Rb$_{3}$AgTe$_{2}$ in R$\bar{3}$c
functional: r2SCAN+rVV10
hole effective mass in the ab plane: 18 m₀
effective mass of holes in the c direction: 4.1 m₀

CoGaCrO$_{4}$ in P4$_{1}$22
functional: r2SCAN+U
shortest Ga–O distance: 1.86 angstrom
shortest Cr–O distance: 1.99 angstrom
shortest Co–O distance: 2.08 angstrom

BaZnP$_{2}$O$_{7}$ in P$\bar{1}$
functional: HSE06 hybrid DFT
theoretical smallest direct gap: 6.51 eV
theoretical SOC-corrected band gap: 6.51 eV

Hf2Zr3Zn in P4/mmm
functional: r2SCAN meta-GGA
Hf 5d projected DOS at the Fermi level (states/eV per Hf atom): 0.97
Zr 4d projected DOS at the Fermi level (states/eV per Zr atom): 1.32
Zn 3d projected DOS at the Fermi level (states/eV per Zn atom): 0.016

C$_{14}$H$_{11}$ClN$_{2}$O in P$\bar{1}$
functional: r2SCAN+rVV10
hole effective mass at 13° from the normal to the ab plane: 5.9 m₀
hole effective mass at 10 degrees from the direction perpendicular to the bc plane: 24 m₀
effective hole mass along a direction 11 degrees from the crystallographic b axis: 42 m₀

YCo$_{2}$Si in Cmcm
functional: r2SCAN meta-GGA
total magnetic moment per atom: 0.0 Bohr magnetons per atom

Ag$_{3}$Au in Pmmn
functional: r2SCAN meta-GGA
R(450 nm): 70 %
R(550 nm): 89 %
R(633 nm): 91 %
R(650 nm): 91 %

Fe$_{3}$O$_{4}$ in P2/m
functional: r2SCAN+U
average Bader charge of Fe: 1.74 e
average Bader charge of O: -1.31 e

KRuCl$_{6}$ in R$\bar{3}$
functional: r2SCAN+rVV10
electron effective mass: 6.50 m₀

Ba$_{2}$Sr$_{2}$Zn$_{3}$ in R$\bar{3}$m
functional: r2SCAN meta-GGA
barium electric field gradient (V$_{zz}$): -1.29 ×10²¹ V/m²
η$_{Q}$(Ba): 0.00
absolute value of eQV_zz/h at the barium nucleus: 7.38 MHz
highest ν$_{NQR}$(Ba): 3.69 MHz
strontium electric field gradient (V$_{zz}$): 3.23 ×10²¹ V/m²
η$_{Q}$(Sr): 0.00

Na$_{2}$CaGe in Pmmn
functional: r2SCAN meta-GGA
ΔH$_{f}$: -0.3 eV/atom

K$_{3}$NdAc$_{2}$Te$_{6}$ in C2/m
functional: r2SCAN+rVV10
shortest Nd–Te distance: 3.20 angstrom
shortest Ac–Te distance: 3.31 angstrom
shortest K–Te distance: 3.50 angstrom

Tl$_{3}$U$_{3}$VSe$_{8}$ in R$\bar{3}$m
functional: r2SCAN+rVV10
electronic density of states N(E$_{F}$) with SO coupling: 0.27 per eV per atom

GdAu$_{2}$(SO$_{4}$)$_{4}$ in C2/m
functional: r2SCAN meta-GGA
total magnetic moment per atom: 0.3 Bohr magnetons per atom

Br8In2SrU in P-1
functional: r2SCAN+U
effective mass of electrons in the layer plane: 42 m₀
m$_{e}$* (DOS): 9.9 m₀
N$_{C}$ (300 K): 7.9e+20 cm⁻³
separation between the lowest conduction band and the next one of the same spin: 0.11 eV
separation between E$_{c}$↑ and E$_{c}$↓: 0.99 eV
effective hole mass: 4.3 m₀

CuNiV$_{4}$O$_{12}$ in C2
functional: r2SCAN+U
Curie temperature: 4.7 K
mean-field estimate of the ordering temperature: 7.1 K
Curie–Weiss temperature: 7.1 K
magnon band width: 4.5 meV
spin-wave stiffness constant D: 8.2 meV Å²
exchange stiffness constant: 0.04 pJ/m

FrAmTe$_{2}$ in R$\bar{3}$m
functional: r2SCAN+rVV10
ρλ along the worst axis: 198 ×10⁻¹⁶ Ω m²
spin polarisation of the current: 100 %

SmMo$_{6}$S$_{8}$ in R$\bar{3}$
functional: r2SCAN meta-GGA
Sm 5d projected DOS at the Fermi level (states/eV per Sm atom): 0.15
Mo 4d projected DOS at the Fermi level (states/eV per Mo atom): 0.66
S 3p projected DOS at the Fermi level (states/eV per S atom): 0.18

RuP3O9 in P21/c
functional: r2SCAN meta-GGA
effective mass of holes in the c direction: 4.7 m₀
hole effective mass along b: 13 m₀

Y$_{3}$Ag$_{2}$In$_{4}$ in C2/m
functional: r2SCAN meta-GGA
average Bader charge of Y: 1.57 e
average Bader charge of Ag: -0.93 e
average Bader charge of In: -0.71 e

Cu$_{2}$AuAsS$_{4}$ in I$\bar{4}$2m
functional: r2SCAN meta-GGA
shortest As–S distance: 2.25 angstrom
shortest Cu–S distance: 2.29 angstrom
shortest Au–S distance: 2.49 angstrom

Cu$_{2}$AuGa in I$\bar{4}$m2
functional: r2SCAN meta-GGA
Cu 3d projected DOS at the Fermi level (states/eV per Cu atom): 0.11
Au 5d projected DOS at the Fermi level (states/eV per Au atom): 0.090
Ga 4s projected DOS at the Fermi level (states/eV per Ga atom): 0.11
Ga 4p projected DOS at the Fermi level (states/eV per Ga atom): 0.44

PdCuAu in Cmcm
functional: r2SCAN meta-GGA
CIELAB lightness L*: 81
CIELAB a*: 1
b* coordinate in CIELAB colour space: 2
CIELAB chroma C*: 3

Y$_{2}$PoSe$_{2}$ in Immm
functional: r2SCAN+rVV10
Y 4d PDOS per atom integrated over occupied states: 1.8
Po 6p PDOS per atom integrated over occupied states: 4.6
polonium 6p band centre (filled states only, valence band top at zero): -1.34 eV
Se 4p PDOS per atom integrated over occupied states: 4.7
selenium 4p band centre (filled states only, valence band top at zero): -2.39 eV